ωB97M(2) with measured sublimation enthalpies and rev-vdW-DF2's formation energy of the solid predicts that the reaction TiCpCl3(g) + 3 Al(CH3)3(g) + 9/2 H2(g) → TiAl(s) + AlCp(g) + AlCl3(g) + 9 CH4(g) (remark: the same calculation in ωB97M-V missed its lab check) has a reaction enthalpy at 298 K of -4.06 eV.
HSE06 on r2SCAN geometries gives an H atom (neighbours Ga at 1.54 Å (which has 3 O), Ga at 1.92 Å (4 O); nearest O at 2.38 and 2.50 Å) at interstitial H (charge -1; as H on metal; nearest metals Ga at 1.5 Å, Ga at 1.9 Å, Ga at 3.1 Å, Ga at 3.6 Å and In at 3.8 Å) in amorphous In-Ga-Zn oxide (In:Ga:Zn = 2:3:1) (remark: such values missed their lab check, which had only other elements; a learned potential made the glass; usually not the lowest form at this charge; includes a lasting rearrangement of the glass) a quadrupole coupling C_Q of ²H of 0.097 MHz and a field-gradient asymmetry η of 0.17.
transition-state theory on HSE06-D3(BJ)//r2SCAN+rVV10 gives bis(ethylcyclopentadienyl)ruthenium adsorbed on a full inhibitor layer of HCOOH (bound by HCOOH + OH* → CHO2* + H2O; 1.4 per nm²) on methylated a-SiO$_2$ (SiOCH model) with 2.8 Si-CH$_3$ and 1.4 OH per nm² (1.45 nm² cell) (remark: not checked against measurements; one patch of a glass that a learned potential made; the slab may have a lower form; with estimated vibrations) a Arrhenius activation energy of molecular desorption (250 °C) of 0.67 eV, a log10 of the rate constant of molecular desorption in s⁻¹ (150 °C) of 10.3, a log10 of the rate constant of molecular desorption in s⁻¹ (250 °C) of 11.8 and a log10 of the rate constant of molecular desorption in s⁻¹ (350 °C) of 12.8.
RPBE on r2SCAN geometries predicts that an Li atom dissolved interstitially in amorphous W$_2$N (relaxed from the largest voids, mean over sites) (remark: not checked against measurements; a learned potential made the glass; the glass settled further at some sites) has a solution energy (against bulk Li) of -0.81 eV.
optB88-vdW//rev-vdW-DF2 gives the reaction RuO(OH)* → RuO* + OH* on Ru(10-15) (remark: this method puts whole depositions too far uphill) a reaction energy (each species adsorbed separately) of -0.46 eV.
HSE06 ΔSCF on r2SCAN geometries predicts that an O atom (neighbours Ga at 1.85 Å (which has 4 O), In at 2.06 Å (4 O), In at 2.10 Å (4 O); 2.82 Å from the defect) at an O vacancy holding one H (charge -1; as H on metal; the missing O was bonded to 1 In and 2 Zn; nearest metals In at 1.7 Å, Zn at 1.8 Å, Zn at 1.9 Å, Zn at 2.5 Å and Zn at 3.2 Å) in low-density non-crystalline InGaZnO$_4$ (mass density 5.24 g/cm³) (remark: not checked against measurements; a learned potential made the glass; metals trap two of the electrons, and in HSE06 such forms are almost never as stable as charge +1; without the cell's charged background, about 0.2 eV higher per unit of positive charge) has a core-level O 1s binding-energy shift (relative to its element's mean in the defect-free film) of 0.33 eV.
B3LYP-D4/C-PCM predicts that the aqueous cleavage of the Si-Br bond of Si(SiH3)3-Br (a cluster model of silicon after a halogen's etch) by HO2⁻ (keeping its O-O bond) (3 further explicit waters, etchant at 1 mol/L, associative path) (remark: this method missed its lab check; rough, as its top isn't a saddle) has a Gibbs energy rise at 25 °C (between the two points that set ωB97M-V's barrier) of 38.9 kJ/mol.
ωB97M-V//ωB97X-D3(BJ) predicts that gaseous IrO2⁻ (anion of: iridium dioxide) has a ground-state spin multiplicity of 1.
r2SCAN gives an O atom (bonded to 1 In, 1 Ga and 1 Zn; 3.32 Å from the defect) at interstitial H (charge -1; as H on metal; nearest metals Zn at 1.7 Å, In at 2.0 Å, Ga at 2.7 Å, In at 3.2 Å and In at 3.3 Å) in amorphous In-Ga-Zn-O (In:Ga:Zn = 2:1:1) (remark: such values missed their lab check; a learned potential made the glass; usually not the lowest form at this charge) a quadrupole coupling C_Q of ¹⁷O of 4.79 MHz and a field-gradient asymmetry η of 0.39.
rev-vdW-DF2 gives CO* → C* + O* on Al/Co-terminated CoAl(110) (remark: this method missed its lab check) an activation barrier from the adsorbed reactant of 1.95 eV and an energy of the transition state relative to the gas-phase reactant of -0.35 eV.
r2SCAN+rVV10 predicts that a surface Cu atom (bonded to 9 Cu, and to C of the adsorbate; level with the adsorbate-free surface's top heavy atom) beside the adsorbed product of the step aniline → NHPh* + H* (aniline dissociates at a bond to H) on Cu(111) (clean surface) (coverage 1.14 per nm²) (remark: the product may have lower forms) has a shortest bond length Cu-Cu of 2.46 Å, a longest bond length Cu-Cu of 2.65 Å and a bond length Cu-C (to the adsorbate) of 2.39 Å.
RPBE//rev-vdW-DF2 gives cyclo[C(CH$_2$CH$_3$)(SiI$_3$)CHCHCHCH](ads) → cyclo[C(CH$_2$CH$_3$)(SiI$_2$)CHCHCHCH](ads) + I(ads) over Si-terminated NiSi$_2$ (111) (remark: the barrier may be too low, as DFT didn't follow the whole path; the reactant is unbound in this method, so this means little) an activation barrier from the adsorbed reactant of 0.93 eV.
HSE06 predicts that hexagonal WC (r2SCAN structure) has a ballistic conductance per area (across the (0001) plane) of 0.178 ×10¹⁵ S/m², a ballistic conductance per area (across the (10-10) plane) of 0.180 ×10¹⁵ S/m², a ballistic conductance per area (across the (11-20) plane) of 0.180 ×10¹⁵ S/m² and a ballistic conductance per area (across the (10-11) plane) of 0.191 ×10¹⁵ S/m².
LC-ωPBE-D3(BJ)/SMD//B3LYP-D4 predicts that the aqueous cleavage of the Si-N bond of SiF3-NHSi(OH)3 (a cluster model of silicon nitride) by OH⁻ (3 further explicit waters, etchant at 1 mol/L, associative path) (remark: this method missed its lab check; the change with temperature is unreliable; ωB97M-V's Si-N barriers are far below those from measured etch rates) has a log10 of the Eyring rate per bond in s⁻¹ (80 °C, 1 mol/L of etchant) of 3.4.
ωB97M-V//r2SCAN+rVV10 gives the reaction SiMe(NMe2)3 → SiMe(NMe2)2* + NMe2* (SiMe(NMe2)3 = tris(dimethylamino)(methyl)silane) on amorphous Al$_2$O$_3$ surface with an OH density of 7.2 nm⁻² (1.11 nm² cell) (remark: not checked against measurements; one patch of a glass that a learned potential made; other bonds change too; the slab has a lower form) a reaction energy (from the separated reactants to the adsorbed products) of -1.31 eV.
PBEsol gives wurtzite GaN with Mg on 16.7% of the cation sites and Hf on 16.7% of the cation sites (stress-free, one quasi-random Ga32Mg8Hf8N48 cell, uniform polarization reversal through the layered hexagonal structure) (remark: the same calculation in r2SCAN+rVV10 missed its lab check; real films switch at far lower fields) an intrinsic coercive field from the path's steepest slope (forward) of 20.2 MV/cm and an intrinsic coercive field from the path's steepest slope (backward) of 21.1 MV/cm.
r2SCAN+rVV10 predicts that wz-GaN:Zn,Hf with 25% Zn and 25% Hf as percentages of all cation sites (stress-free, one quasi-random Ga24Zn12Hf12N48 cell, uniform polarization reversal through the layered hexagonal structure) (remark: not checked against measurements) has a switching barrier of 191.8 meV per formula unit, an energy of the reversed state relative to the start, with the dopants left in place of -4.2 meV per formula unit and a spontaneous polarization (half the charge switched along c) of 115.6 μC/cm².
r2SCAN gives Ar migration by the interstitial mechanism in RuAl (Pm-3m) (at the highest saddle for diffusion in three dimensions, Ar next to 2 Al and 4 Ru) a vibrational energy ħω of Ar in the fixed host (lower of two modes across the path) of 36 meV and a vibrational energy ħω of Ar in the fixed host (higher of two modes across the path) of 39 meV.
B2GP-PLYP-D3(BJ)//ωB97X-D3(BJ) predicts that gaseous IrI2 (name: iridium diiodide) (remark: not checked against measurements; a ground state's spin is unsure) has an adiabatic ionization energy of 8.77 eV.
scalar-relativistic PBE0 predicts that an isolated pair of neutral P and Sc atoms (lowest electronic state found, relative to the separate atoms) (remark: not checked against measurements) has an interaction energy (0.15 Å apart) of 10954.1 eV, an interaction energy (0.2 Å apart) of 6276.4 eV, an interaction energy (0.25 Å apart) of 3987.3 eV, an interaction energy (0.3 Å apart) of 2742.3 eV, an interaction energy (0.35 Å apart) of 1883.7 eV and an interaction energy (0.4 Å apart) of 1325.6 eV.
RPBE//rev-vdW-DF2 gives the reaction CH2NH* → CHNH* + H* on Ni(111) an activation barrier from the adsorbed reactant of 0.32 eV and an energy of the transition state relative to the gas-phase reactant of -0.08 eV.
PBEsol gives RbAu4In6 (P-6m2) (r2SCAN structure) a product ρλ of resistivity and mean free path (constant mean free path, along a) of 21.8 ×10⁻¹⁶ Ω m², a product ρλ of resistivity and mean free path (constant mean free path, along c) of 12.6 ×10⁻¹⁶ Ω m² and a product ρλ of resistivity and mean free path (constant mean free path, from the conductivity's mean over directions) of 17.6 ×10⁻¹⁶ Ω m².
rev-vdW-DF2 with HSE06 band edges predicts that Cd$_{\mathrm{Al}}$ in wurtzite AlN (with the pure elements as reservoirs) (remark: not converged with the cell's size; not checked against measurements) has a formation energy with Fermi level in mid gap of 4.85 eV and a most stable charge with Fermi level in mid gap of -1 e.
PBEsol predicts that B$_{\mathrm{Sn}}$ in tetragonal rutile SnO$_2$ (charge -1, B relaxed off the site, like an interstitial beside a vacancy) has a distance from B to O (the 6th nearest O among the neighbors of B and of its starting site) of 2.98 Å and a stretching force constant between B and O (the 6th nearest O among the neighbors of B and of its starting site) of -0.7 eV/Å².